{"formula": "MoH2", "sg": "Fm-3m", "xc": "anisotropic Eliashberg theory in r2SCAN", "anisotropic Eliashberg Tc (r2SCAN) [K]": 12.6}